First-principles data

formula  symmetry  system  method  atomic volume [Å³/atom]
In₂AlN₃  #156  5 GPa  r2SCAN  13.4
SrZn2Si2N  Fmmm  -  PET-OMat-S (machine-learned potential)  17.7
SrCr2C2  I4/mmm  -  HSE06  14.8
K₂Li₂TiSe₄  #21  -  r2SCAN+D3(BJ)+SOC  26.1